First-principles data

PBE+D3(BJ) run on NbWMo2Se8 in Pmm2 finished: ΔH_f = -0.69 eV atom⁻¹
rev-vdW-DF2 run on MoPF in P-6m2, no. 187 finished: ΔH_f = -0.65 eV atom⁻¹